Crystal	Space group	System	Functional	Remark	Result
Ga4In7Sr3	P-1	neutral Sr antisite on the In site (SrIn) (5-fold site), 28-atom supercell	r2SCAN+rVV10	-	electronic DOS in a window of about ±0.4 eV centered on the Fermi energy 0.337 states/eV per atom
Ti2Te3	R-3	-	r2SCAN	-	electronic DOS in a window of about ±0.4 eV centered on the Fermi energy 0.734 states/eV per atom
Ni9Sn2Sb	I4/mmm	neutral Sn vacancy, 48-atom cell	PBEsol	-	electronic DOS in a window of about ±0.4 eV centered on the Fermi energy 1.035 states/eV per atom
Mn3Si	Fm-3m	Ge substituting for Si, 1 in 8	PBEsol	doubtful	electronic DOS in a window of about ±0.4 eV centered on the Fermi energy 0.947 states/eV per atom; spin polarisation in the vicinity of the Fermi level 66.26 %; total spin magnetic moment of the cell 8.555 μ_B; maximum spin magnetic moment on a single atom 2.277 μ_B